DFT results

monoclinic ZrLi2Na2SO3 in Cm, No. 8 by DFT-r2SCAN => formation energy from the elements -2.3 eV/atom
CdZn2SSe2 in I-4m2, (100) surface, 8.0 Å film by DFT-HSE06 => avg. NN distance rNN 2.404 angstrom, distance between the top and bottom atomic planes of the slab 6.578 angstrom, minimum interatomic distance 2.295 angstrom